According to r2SCAN, La3Al2Ge2 [Immm] has a theoretical density of 5.57 g/cm^3, a decomposition energy ΔE_d (compound minus competing phases) of -3 meV atom⁻¹, a cohesive energy of 4.63 eV per atom and an electronic density of states at the Fermi level N(E_F) of 0.40 per eV per atom.

According to r²SCAN+rVV10, trigonal Ni5Zr3Te6 [P31m] has a theoretical density of 7.39 g/cm^3, a decomposition energy ΔE_d (compound minus competing phases) of 12 meV atom⁻¹, a cohesive energy of 4.78 eV per atom and an electronic density of states at the Fermi level N(E_F) of 0.06 per eV per atom.

At the PBE level, D022 VAl3 [I4/mmm] shows a V/N of 15 Å³/atom.

According to r2SCAN, tetragonal Sr2Fe3O4Cl2 [I4/mmm] has a formation energy of -2.0 eV per atom.

According to r²SCAN+U, NaNiO2 [P2/c] has a calculated minimum direct band gap of 1.03 eV.

According to r2SCAN, rhombohedral La2CdAl3 [R-3m] has a formation energy of -0.5 eV per atom.

At the HSE06 level, tetragonal CsRb2P7 [P41] shows a formation energy of -0.5 eV per atom.

At the r²SCAN+U level, rhombohedral Li2Mn3F12 [R-3] (element: Li) shows a mean binding energy of the Li of 5.93 eV per atom, a mean voltage for removing all the Li of 5.93 V, a swelling with the Li, against the emptied crystal of -1.4 %, an energy above rivals with all the Li removed of 20 meV per atom and a mean voltage of taking out all its Li of 5.93 V.

According to r2SCAN, tetragonal VIr5P [P4/mmm] has a formation energy of -0.5 eV per atom.

According to r2SCAN, trigonal Gd2NF2 [P-3m1] has a B_0 of 113 GPa.

At the r2SCAN level, hexagonal Nb2SiB2 [P63/mmc] (nonmagnetic calculation) shows a formation energy of -0.7 eV per atom.

According to r²SCAN+rVV10, tetragonal Hg2InGa3Te8 [P-4] has a V/N of 33 Å³/atom.

At the r2SCAN level, cubic Na2AgHg [F-43m] shows a theoretical density of 6.68 g/cm^3, a decomposition energy ΔE_d (compound minus competing phases) of 57 meV atom⁻¹, a cohesive energy of 1.49 eV per atom and an electronic density of states at the Fermi level N(E_F) of 0.37 per eV per atom.

According to PBE, WSe2 [P63/mmc] has a calculated energy band gap of 1.5 eV. Experiment gives it a band gap of 1.2 eV (indirect).

At the r2SCAN level, LiBiF4 [I41/a] shows a valence-band-edge weight projected onto bismuth s orbitals of 26 %.

At the r2SCAN level, orthorhombic NaBC5 [Imm2] shows a net magnetic moment μ of 0.0 μB/atom.